{"compound": "Ba₃SnS", "space_group": "Cmcm", "method": "r2SCAN meta-GGA", "density [g/cm³]": 4.53, "cohesive energy [eV/atom]": 3.79, "states at Fermi level [per eV per atom]": 0.186}
{"compound": "K₂Na₆PdGa", "space_group": "P4/nmm", "system": "ISPIN = 1", "method": "r2SCAN meta-GGA", "density [g/cm³]": 1.66, "cohesive energy [eV/atom]": 1.61, "states at Fermi level [per eV per atom]": 0.44}
{"compound": "MgAlAsSe", "space_group": "R3m", "method": "r2SCAN+rVV10", "density [g/cm³]": 3.51, "cohesive energy [eV/atom]": 3.82}
{"compound": "AlBS₃", "space_group": "Cc", "method": "r2SCAN meta-GGA", "density [g/cm³]": 2.43, "energy above competing phases [meV/atom]": 105, "cohesive energy [eV/atom]": 4.50}
{"compound": "Al₃AsS₃", "space_group": "P6₃mc", "method": "r2SCAN+rVV10", "density [g/cm³]": 2.76, "cohesive energy [eV/atom]": 4.38}
{"compound": "Mg₃Cd₅SbN", "space_group": "P4mm", "method": "r2SCAN meta-GGA", "density [g/cm³]": 6.68, "energy above competing phases [meV/atom]": 37, "cohesive energy [eV/atom]": 2.12, "states at Fermi level [per eV per atom]": 0.19}
{"compound": "HfAl₄C₄", "space_group": "P-3m1", "method": "r2SCAN meta-GGA", "density [g/cm³]": 5.29, "energy above competing phases [meV/atom]": 12, "cohesive energy [eV/atom]": 6.09, "states at Fermi level [per eV per atom]": 0.12}
{"compound": "Ti3TaIn2", "space_group": "P4/mmm", "method": "r2SCAN meta-GGA", "density [g/cm³]": 8.27, "energy above competing phases [meV/atom]": 14, "cohesive energy [eV/atom]": 4.64, "states at Fermi level [per eV per atom]": 0.46}
{"compound": "Sr2VMoO6", "space_group": "P4/mmm", "method": "r2SCAN meta-GGA", "density [g/cm³]": 5.77, "energy above competing phases [meV/atom]": 30, "cohesive energy [eV/atom]": 5.93, "states at Fermi level [per eV per atom]": 0.27}
{"compound": "TlAlGeSiO₆", "space_group": "I4₁/a", "method": "r2SCAN meta-GGA", "density [g/cm³]": 4.59, "energy above competing phases [meV/atom]": 7, "cohesive energy [eV/atom]": 5.56}
{"compound": "K₃LiFeH₆", "space_group": "R-3c", "method": "r2SCAN+rVV10", "density [g/cm³]": 2.15, "energy above competing phases [meV/atom]": 22, "cohesive energy [eV/atom]": 2.40}
{"compound": "CsCl-type ScCu", "method": "r2SCAN meta-GGA", "density [g/cm³]": 5.32, "cohesive energy [eV/atom]": 4.23, "states at Fermi level [per eV per atom]": 0.62}
{"compound": "Al₂Ti₆N₉H₂", "space_group": "P-3m1", "method": "r2SCAN meta-GGA", "density [g/cm³]": 4.31, "cohesive energy [eV/atom]": 5.96, "states at Fermi level [per eV per atom]": 0.25}
{"compound": "thoreaulite (SnTa₂O₆)", "method": "r2SCAN+rVV10", "density [g/cm³]": 8.30, "energy above competing phases [meV/atom]": -34, "cohesive energy [eV/atom]": 6.89}
{"compound": "Ti₄Be₅Si₃", "space_group": "Pmn2₁", "method": "r2SCAN meta-GGA", "density [g/cm³]": 3.70, "energy above competing phases [meV/atom]": 28, "cohesive energy [eV/atom]": 4.82, "states at Fermi level [per eV per atom]": 0.41}
{"compound": "CaAg₂Sc₂V₂SiO₁₂", "space_group": "I4₁/acd", "method": "r2SCAN meta-GGA", "density [g/cm³]": 4.50, "energy above competing phases [meV/atom]": 22, "cohesive energy [eV/atom]": 5.93}
{"compound": "Nb₁₂RhGe₃", "space_group": "Fm-3", "method": "r2SCAN meta-GGA", "density [g/cm³]": 8.76, "energy above competing phases [meV/atom]": 45, "cohesive energy [eV/atom]": 6.22, "states at Fermi level [per eV per atom]": 1.01}
{"compound": "Sr₂La", "space_group": "P4/nmm", "method": "r2SCAN meta-GGA", "density [g/cm³]": 3.48, "cohesive energy [eV/atom]": 2.46, "states at Fermi level [per eV per atom]": 1.16}
{"compound": "LaNiP", "space_group": "P6₃/mmc", "method": "r2SCAN meta-GGA", "density [g/cm³]": 6.61, "energy above competing phases [meV/atom]": -56, "cohesive energy [eV/atom]": 5.27, "states at Fermi level [per eV per atom]": 0.39}
{"compound": "Li₂Ni₂H₃", "space_group": "Cmmm", "method": "r2SCAN meta-GGA", "density [g/cm³]": 4.41, "states at Fermi level [per eV per atom]": 0.136}
{"compound": "PbV₂O₇", "space_group": "Pa-3", "method": "r2SCAN meta-GGA", "density [g/cm³]": 3.88, "energy above competing phases [meV/atom]": 76, "cohesive energy [eV/atom]": 5.20}
{"compound": "Cs₂PbSi", "space_group": "I-42d", "method": "r2SCAN meta-GGA", "density [g/cm³]": 4.81, "energy above competing phases [meV/atom]": 22, "cohesive energy [eV/atom]": 2.48}
{"compound": "TlAgAl₂Si₂O₈", "space_group": "R3", "method": "r2SCAN meta-GGA", "density [g/cm³]": 3.65, "energy above competing phases [meV/atom]": 48, "cohesive energy [eV/atom]": 5.74}
{"compound": "BaSiO₃", "space_group": "C2/c", "method": "r2SCAN meta-GGA", "density [g/cm³]": 4.14, "energy above competing phases [meV/atom]": -20, "cohesive energy [eV/atom]": 6.29, "observed": "BaSiO3 (P212121): density = 4.4 g/cm³ (given as specific gravity)"}
{"compound": "Ba₃N", "space_group": "P6₃/mcm", "method": "r2SCAN+rVV10", "density [g/cm³]": 3.95, "energy above competing phases [meV/atom]": -5, "cohesive energy [eV/atom]": 3.35, "states at Fermi level [per eV per atom]": 0.68}
{"compound": "ScNiAs", "space_group": "F-43m", "method": "r2SCAN meta-GGA", "density [g/cm³]": 6.08, "energy above competing phases [meV/atom]": 8}
{"compound": "Ni3InGaGe", "space_group": "P-6m2", "method": "r2SCAN meta-GGA", "density [g/cm³]": 8.14, "energy above competing phases [meV/atom]": -16, "cohesive energy [eV/atom]": 4.17, "states at Fermi level [per eV per atom]": 0.53}
{"compound": "DyCu₂BS₄", "space_group": "P3₁21", "method": "r2SCAN meta-GGA", "density [g/cm³]": 5.28, "energy above competing phases [meV/atom]": 47}
{"compound": "PbC₂NH₈I₂Br", "space_group": "P1", "method": "optB86b-vdW", "density [g/cm³]": 3.84, "energy above competing phases [meV/atom]": 53}
{"compound": "NaCaLa(O₂)F₄", "space_group": "Cm", "method": "DFT (PBEsol)", "density [g/cm³]": 3.87, "energy above competing phases [meV/atom]": 161}
{"compound": "Sr3CaAl2Ir2SbAsO6", "space_group": "Pc", "system": "no spin", "method": "r2SCAN meta-GGA", "density [g/cm³]": 6.78, "cohesive energy [eV/atom]": 5.57, "states at Fermi level [per eV per atom]": 0.168}
{"compound": "Ti₈N₇", "space_group": "Fmmm", "method": "r2SCAN meta-GGA", "density [g/cm³]": 5.29, "energy above competing phases [meV/atom]": 4, "cohesive energy [eV/atom]": 6.61, "states at Fermi level [per eV per atom]": 0.40}